We ran optB88-vdW on rev-vdW-DF2 geometries on an ordered monolayer of the amine C8H19N (R-NH2 → RNH2*, R = octyl) on adsorbate-free Ta(110) surface (2-molecule cell, 5.21 molecules/nm²) (remark: this kind of calculation missed its lab check; such changes were mostly too negative; noisy by about 0.05 eV) and found that its change in work function on coating is -3.05 eV.

We ran optB88-vdW on rev-vdW-DF2 geometries on an ordered monolayer of the carboxylic acid C19H38O2 (R-COOH → RCOO* + H*, R = octadecyl, H* on a surface anion) on bare β-Ga2O3(010) (1.46 molecules per nm², 1 per cell) (remark: this kind of calculation missed its lab check; such changes were mostly too negative) and found that its change in work function on coating (the step in the vacuum level, with no band bending) is -1.28 eV.